DFT results

Crystal	Space group	Case	Theory	Remark	Substitution energy [eV]
tetragonal Pt9ZrMg2	#123	palladium dopant on a platinum site (site 1 of 4), 1 in every 18 substituted	r2SCAN meta-GGA	-	0.3
CdSiP2 chalcopyrite	-	manganese dopant on a silicon site, 1 in every 10 substituted	SevenNet-l3i5 (machine-learned potential)	-	0.9
trigonal ZnCd2SSe2	#156	mercury dopant on a zinc site, 1 in every 4 substituted	r2SCAN meta-GGA	-	1.2
rhombohedral Bi3Sc8AsTe4	#166	chlorine dopant on a tellurium site (site 1 of 2), 1 in every 8 substituted	PET-MAD-S 1.6 (machine-learned potential)	-	-0.3
tetragonal GaZn2LiSe4	#121	tin dopant on a gallium site, 1 in every 4 substituted	N12	doubtful: it includes the strain energy of another functional's geometry	1.4
tetragonal Ni2Pt2Co	#107	lead dopant on a platinum site (next to 4 Co, 4 Ni and 4 Pt), 1 in every 10 substituted	MACE-MPA-0 (machine-learned potential)	-	1.2
trigonal ZrHfSe2Te2	#156	niobium dopant on a zirconium site (site 1 of 2), 1 in every 6 substituted	HSE06+D3(BJ)	-	2.3
tetragonal CdCaK2Sb2	#115	indium dopant on a cadmium site, 1 in every 4 substituted	PET-OMat-S (machine-learned potential)	-	0.3
BaMgPdAl	R3m	Ga substituting for Al, 1 in 8	GGA-PBEsol	-	-0.3
orthorhombic W3V13	#38	titanium dopant on a tungsten site (next to 12 V and 2 W), 1 in every 6 substituted	HSE06 hybrid DFT	doubtful: it includes the strain energy of another functional's geometry	0.5
rhombohedral Nb3ZrC3	#160	hafnium dopant on a zirconium site, 1 in every 4 substituted	rMS-RPBEl	doubtful: it includes the strain energy of another functional's geometry	-0.1
hexagonal GaYO3	#185	tellurium dopant on a gallium site, 1 in every 6 substituted	r2SCAN meta-GGA	doubtful: the cell isn't fully relaxed	4.7
tetragonal Ta2Se	#129	nitrogen dopant on a selenium site, 1 in every 8 substituted	r2SCAN+rVV10	-	-0.1
NiPtBi2O8	P2/m	Sn substituting for Bi, 1 in 4	DFT-LDA	doubtful: it includes the strain energy of another functional's geometry	-2.4
NaTlCdTe2	C2/m	In substituting for Cd, 1 in 6	GGA-PBEsol	-	0.6
cubic CuAuYMg	#216	silver dopant on a gold site, 1 in every 8 substituted	OFR2	doubtful: it includes the strain energy of another functional's geometry	1.0
monoclinic BiO2	#15	zirconium dopant on a bismuth site (6-fold site), 1 in every 12 substituted	r2SCAN meta-GGA	-	-6.3
rock-salt GaN	#225	scandium dopant on a gallium site, 1 in every 16 substituted	PET-OMat-S (machine-learned potential)	-	-3.6
2H-NbS2	#194	iridium dopant on a niobium site, 1 in every 8 substituted	DFT-LDA	doubtful: it includes the strain energy of another functional's geometry	1.6
orthorhombic In4IrBa	#51	gallium dopant on an indium site (next to 2 Ir), 1 in every 16 substituted	HSE06 hybrid DFT	-	-0.4
orthorhombic SnIn2Ba5	#69	antimony dopant on a tin site, 1 in every 4 substituted	HSE06 hybrid DFT	-	-1.2
monoclinic AuSrSbSe3	#11	lanthanum dopant on a strontium site, 1 in every 4 substituted	r2SCAN meta-GGA	-	-0.5
hexagonal BiSnRb	#186	lead dopant on a tin site, 1 in every 8 substituted	mBEEF	doubtful: it includes the strain energy of another functional's geometry	-0.1
Ba3CaFe2O9	P-3m1	In substituting for Fe, 1 in 4	SCAN+rVV10	doubtful: it includes the strain energy of another functional's geometry	2.1